Calculated properties

Au3Co (I4/mmm, #139) | DFT-PBEsol (remark: not the ground state) | E_form: 0.21 eV/atom